Computed values

Compound	Space group	System	Method	Remark	Result
CaCu9Cd2	-	thin film exposing the (100) face, about 8 Å thick, with mercury in place of the outermost cadmium	HSE06	-	computed E_gap 0.00 eV
ordered MoS0.25SeTe0.75	Cm	neutral Mo antisite on the Se site (site 4 of 4), 24 atoms per supercell	r2SCAN+rVV10	-	average outward movement of the atoms coordinating the defect site -0.047 Å; largest host-atom relaxation distance 0.171 Å
LiSnS2	R-3m	neutral interstitial Li, 28 atoms per supercell	HSE06	doubtful: the cells may differ in a second way, such as a distortion that only some of them made, so their differences needn't come from the stated change	electronic density of states near the Fermi level (within about 0.4 eV) 0.061 states/eV per atom
L12 TaRh3	-	(111) face, 4.4 Å thick film	optB88-vdW	doubtful: it includes the strain energy of another functional's geometry	surface energy 2.51 J/m2
SnZnSSe	-	Ga replacing Zn in a sheet, 1/9 substitution	PBEsol	doubtful: the cell isn't fully relaxed	computed width of the largest electronic gap close to EF 1.524 eV; computed electronic gap between occupied and empty levels 0.000 eV
TiPdZn2	F-43m	Ag replacing Pd, 1/8 substitution	r²SCAN	-	electronic density of states near the Fermi level (within about 0.4 eV) 0.414 states/eV per atom
Mg6VFeO8	P4/mmm	-	optB86b-vdW	-	electronic density of states near the Fermi level (within about 0.4 eV) 0.301 states/eV per atom; degree of spin polarisation around EF -14.85 %; maximum spin magnetic moment on a single atom 3.330 μB
ZrWGe	Pnma	(001) face, 12.4 Å thick film	PBEsol	-	surface energy 2.42 J/m2
Cd2OS	Cm	-	HSE06	-	shortest interatomic distance 2.186 Å
Y3Se2	R-3c	(10-11) surface, 11.3 Å film	r2SCAN+D3(BJ)-ATM	-	electronic density of states near the Fermi level (within about 0.2 eV) 0.787 states/eV per atom
La4Ni3O8	I4/mmm	As replacing O (site 1 of 3), 1/16 substitution	r²SCAN	doubtful: the cells may differ in a second way, such as a distortion that only some of them made, so their differences needn't come from the stated change	electronic density of states near the Fermi level (within about 0.4 eV) 0.155 states/eV per atom; degree of spin polarisation around EF -26.30 %; net μ_spin per cell 4.402 μB; maximum spin magnetic moment on a single atom 1.263 μB
ordered CsFe2Sb0.5P1.5	Amm2	-	PET-OMat-S (machine-learned potential)	doubtful: the cell and its end members may not have kept one structure	ΔE_mix vs. I4/mmm CsFe2P2 and I4/mmm CsFe2Sb2 29.08 meV atom⁻¹
Na2TlAs	P21/m	(010) surface, 6.8 Å film	r²SCAN	-	surface energy 0.39 J/m2
Ta3Al	Cmcm	-	PBEsol	-	average volume per atom 17.0 Å³ per atom
PtAgCu2	R-3m	-	PET-OMat-S (machine-learned potential)	without LO-TO splitting	ω_max(Γ) 230 cm-1
PdCu3	-	thin film exposing the (100) face, about 7 Å thick, with lithium in place of the outermost copper	PBEsol	-	work function φ 3.62 eV